Formula & Symmetry & Theory & Remark & Energy of mixing ΔE$_{mix}$ (reference states: YTaO$_{4}$ and ScTaO$_{4}$, both in space group P21) [meV atom⁻¹] \\
\hline
YScTa$_{2}$O$_{8}$ & P1, #1 & LAK & doubtful: it includes the strain energy of another functional's geometry & 8.206 \\